Calculated properties

## 1T-HfS2 in P-3m1
PET-MAD-S 1.6 (machine-learned potential) results
remark: doubtful: it includes the strain energy of another functional's geometry
formation energy: -1.8 eV per atom

## CoCu2 in Fm-3m
PBEsol results
formation energy: 0.7 eV per atom

## Al₃Ga₃N₄As₂ in P3m1, No. 156
LDA results
formation energy: -0.7 eV per atom

## wurtzite GaSb in P6₃mc, No. 186
r²SCAN results
remark: doubtful: it includes the strain energy of another functional's geometry
formation energy: -0.2 eV per atom
experiment: GaSb (F-43m): formation enthalpy -9.9 kcal/mol (298 K)